Calculated properties

1. Pm-3m TbHg(110) on C2/c YNbO4(010): r2SCAN+rVV10 with HSE06 band edges (remark: this method failed a lab check: a barrier's change between two metals on one substrate; 4f levels left out) electron barrier height 0.407 eV, hole barrier height 4.78 eV
2. Rh (001)/TiO2-terminated SrTiO3 (001) interface: r2SCAN+rVV10 with HSE06 band edges electron barrier height 0.784 eV
3. Cmcm V2B3(111) on P-3m1 SnS2(0001): r2SCAN+rVV10 with HSE06 band edges (remark: this method failed a lab check: a barrier's change between two metals on one substrate) electron barrier height 0.665 eV, hole barrier height 1.62 eV
4. Co2Si (100)/YOF (01-12) stack: r2SCAN+rVV10 with HSE06 band edges (remark: this method failed a lab check: a barrier's change between two metals on one substrate) electron barrier height 2.63 eV, hole barrier height 4.03 eV
5. AuIn2 (111)/ML arsenene contact: r2SCAN+rVV10 with HSE06 band edges (remark: this method failed a lab check: a barrier's change between two contacts, against spectra) electron barrier height 0.689 eV, hole barrier height 1.42 eV
6. NbAs (101)/B6P (01-12) stack: r2SCAN+rVV10 with HSE06 band edges (remark: this method failed a lab check: a barrier's change between two metals on one substrate) electron barrier height 1.02 eV, hole barrier height 2.18 eV
7. YSe (100)/Al5C3N (0001) stack: r2SCAN+rVV10 with HSE06 band edges (remark: this method failed a lab check: a barrier's change between two metals on one substrate) electron barrier height 0.222 eV, hole barrier height 2.08 eV
8. Lu (10-10)/tetragonal ZrO2 (001) stack, coincidence cell 2: r2SCAN+rVV10 with HSE06 band edges (remark: this method failed a lab check: a barrier's change between two metals on one substrate) electron barrier height 1.07 eV, hole barrier height 4.62 eV